DFT results

When 3R-indium(II) selenide (+3% uniaxial strain along [0001], other dimensions held) is calculated with optB88-vdW, the strain energy per atom is 2.434 meV/atom and the uniaxial stress (tension positive) is 0.772 GPa.

When Se₃TeZn₄ (space group P4̄3m, #215) is calculated with PBEsol, the conduction-band effective mass is 0.09 m0.

We ran revPBE on γ-nickel and found that its elastic stiffness coefficient c12 is 144.3 GPa, its elastic stiffness coefficient c44 is 121.9 GPa, its maximum local spin moment is 0.649 μ_B, its polycrystalline Poisson's ratio ν (Hill average) is 0.289, its isotropic aggregate VP is 5.857 km/s and its polycrystalline shear wave velocity is 3.191 km/s. In the lab, it shows a C12 of 147 GPa (single crystal, bulk value, ultrasonic), a C44 of 124.2 GPa (fcc), an ordered moment of 0.6 μB (fcc, for Ni, 0 K, neutron diffraction), a Poisson's ratio of 0.32 (fcc, polycrystal, derived from measured elastic moduli), a longitudinal speed of sound of 5850 m/s, or 5.85 km/s and a transverse speed of sound of 3 km/s (approximate).

When Br₂PRb₅ (space group P4/mmm, #123) is calculated with PET-MAD-S 1.6+D3(BJ) (machine-learned potential), the formation energy from the elements is -1.07 eV/atom.